Calculated properties

formula & space group & method & remark & magnetic moment [μ_B/atom] \\
\hline
rhombohedral Li$_8$Sn & R$\bar{3}$ & r²SCAN & - & 0.16 \\
rhombohedral TlInS$_2$ & R$\bar{3}$m & GGA-PBE & - & 0.00 \\
TiAsSe & Immm & r²SCAN & - & 0.00 \\
tetragonal KCuF$_2$ & I4$_1$/amd & HSE & - & 0.00 \\
LaYNiMnO6 & P21 & r²SCAN & the magnetic order is undecided & 0.50 \\
rhombohedral NaOH & R$\bar{3}$ & GGA-PBE & - & 0.00 \\
trigonal Hf$_4$TiN$_4$Cl & P$\bar{3}$m1 & GGA-PBE & - & 0.00 \\
orthorhombic CsVO$_2$S & Pbcm & GGA-PBE & - & 0.00 \\